First-principles data

Q: What does HSE06+D3(BJ)//r²SCAN+rVV10 give for Ta6 cluster adsorbed on monolayer MoTe2 (minimum-energy configuration found, non-reacted with the surface) (remark: the same calculation in r2SCAN+rVV10 missed its lab check; the program warned about an electronic state)?
A: The Eb = (E_slab + n E_atom − E_cluster/slab)/n is 5.42 eV and the E_frag (4 + 2 atoms, fragments adsorbed) is 5.09 eV.